Simulation summary

* interstitial O at the Σ5 (210)[001] symmetric tilt grain boundary in fcc Cu, coverage of 1 O per 0.14 nm² of grain boundary, strained in tension perpendicular to the boundary at 0 K without Poisson contraction, 30-site bicrystal supercell with a smallest lateral dimension of 3.6 Å and boundaries separated by 12 Å: DFT-r2SCAN (remark: not checked against measurements; the boundary with O gave way in part first, so it may depend much on the loading steps) ideal tensile strength change Δσ_max/σ_max(clean GB) -38.5 %
* Hg substituting for Al at the Σ7 (321)[-111] symmetric tilt grain boundary in fcc Al, coverage of 1 Hg per 0.30 nm² of grain boundary, strained in tension perpendicular to the boundary at 0 K without Poisson contraction, 52-site bicrystal supercell with a smallest lateral dimension of 4.9 Å and boundaries separated by 14 Å: DFT-r2SCAN (remark: not checked against measurements; the boundary with Hg rearranged before its highest stress) ideal tensile strength change Δσ_max/σ_max(clean GB) -22.1 %
* Si substituting for Mo at the Σ5 (310)[001] symmetric tilt grain boundary in bcc Mo, coverage of 1 Si per 0.31 nm² of grain boundary, strained in tension perpendicular to the boundary at 0 K without Poisson contraction, 52-site bicrystal supercell with a smallest lateral dimension of 5.2 Å and boundaries separated by 13 Å: DFT-PBEsol (remark: not checked against measurements; too small to tell from the scatter between runs) ideal tensile strength change Δσ_max/σ_max(clean GB) -4.3 %